Calculations on the reaction TiNF3* → TiF3* + N* on N/Ti-terminated TiN(100) with harmonic transition-state theory on r²SCAN+rVV10//rev-vdW-DF2 (remark: the same calculation in rev-vdW-DF2 missed its lab check on barriers; the saddle has no imaginary mode on a rigid slab) yield a log10 of the forward rate coefficient in s⁻¹ at 200 °C of -17.9, a log10 of the forward rate coefficient in s⁻¹ at 300 °C of -12.4, a log10 of the forward rate coefficient in s⁻¹ at 400 °C of -8.5 and a log10 of the reverse rate constant in s⁻¹ at 300 °C, per site at unit coverages of 12.9.